Computed values

1. α-cristobalite silicon dioxide (001) surface (space group P4₁2₁2, no. 92), 5.1 Å thick: DFT-PBE electron affinity 4.14 eV; vs experiment: SiO2 (amorphous): electron affinity 0.9 eV (300 K, approximate)
2. bismuth tribromide, sheet: HSEsol electron affinity 4.07 eV
3. GaAlN₂, (100) film, ~10 Å slab cut parallel to {11-20} of the hexagonal parent structure, with Sc occupying the outermost Al sites: DFT-PBEsol electron affinity 2.03 eV
4. rutile GeO2 (space group P42/mnm), (100) surface, 11.1 Å film: LAK electron affinity 5.82 eV
5. GaAl₂P₃ (010) surface (space group Imm2, no. 44), 5.8 Å thick: HSE06@PBE electron affinity 4.79 eV
6. SnGeSe₂S₂, sheet: PBE+D3+SOC electron affinity 5.51 eV
7. Li₂TaNbO₆ (11-20) surface (space group R-3, no. 148), 10.4 Å thick: DFT-PBE electron affinity 3.59 eV
8. Al₂Ge₂O₇ (001) surface (space group C2/c, no. 15), 9.1 Å thick: DFT-PBEsol electron affinity 4.54 eV